Simulation summary

At the harmonic transition-state theory on rev-vdW-DF2 level, CH3C(CH)C(CH2)(CH3)O* dissociation to CH3C(C)C(CH2)(CH3)O* + H* at the (0001) surface of ruthenium (remark: this method missed its lab check on barriers) shows a log10 of the forward rate constant in s⁻¹ (200 °C) of 12.9, a log10 of the forward rate constant in s⁻¹ (300 °C) of 13.0, a log10 of the forward rate constant in s⁻¹ (400 °C) of 13.1 and a log10 of the backward rate constant in s⁻¹ (300 °C, per site at unit coverages) of 7.5.
At the harmonic transition-state theory on r2SCAN+rVV10//rev-vdW-DF2 level, the CH2C(CH)O + O → CH2C(C)O + OH reaction with all species adsorbed on Rh(111) (remark: the same calculation in rev-vdW-DF2 missed its lab check on barriers; the slab's lower magnetic state isn't used) shows a log10 of the forward rate constant in s⁻¹ (200 °C, per site at unit coverages) of -0.4, a log10 of the forward rate constant in s⁻¹ (300 °C, per site at unit coverages) of 2.0, a log10 of the forward rate constant in s⁻¹ (400 °C, per site at unit coverages) of 3.7 and a log10 of the backward rate constant in s⁻¹ (300 °C, per site at unit coverages) of 2.8.
According to harmonic transition-state theory on optB88-vdW//rev-vdW-DF2, the reaction CHCHC* → C2H2* + C* on Si-terminated hexagonal MoSi2(10-11) (remark: the same calculation in rev-vdW-DF2 missed its lab check on barriers; the saddle has no imaginary mode on a rigid slab; the barrier may be too low, as DFT didn't follow the whole path) has a log10 of the forward rate constant in s⁻¹ (200 °C) of -3.9, a log10 of the forward rate constant in s⁻¹ (300 °C) of -0.8, a log10 of the forward rate constant in s⁻¹ (400 °C) of 1.3 and a log10 of the backward rate constant in s⁻¹ (300 °C, per site at unit coverages) of 0.7.
According to harmonic transition-state theory on r2SCAN+rVV10//rev-vdW-DF2, the reaction CH3C(O)CC(CH3)O* → CH3CCC(CH3)O* + O* on Ru/Si-terminated CsCl-type RuSi(110) (remark: the same calculation in rev-vdW-DF2 missed its lab check on barriers) has a log10 of the forward rate constant in s⁻¹ (200 °C) of 3.2, a log10 of the forward rate constant in s⁻¹ (300 °C) of 4.8, a log10 of the forward rate constant in s⁻¹ (400 °C) of 5.9 and a log10 of the backward rate constant in s⁻¹ (300 °C, per site at unit coverages) of 3.2.